Simulation summary

With HSE06@PBE, we obtain for Bi₃SbSe₂Te₄ in Pm a calculated band-gap energy of 0.33 eV.
Calculations on a sheet of rhombohedral Sb₂Se₃ (number of layers: 3) with HSE06 yield a calculated band-gap energy of 0.34 eV. Experimentally, bulk Sb2Se3 (phase not stated) has a band gap of 1.2 eV (direct, approximate value).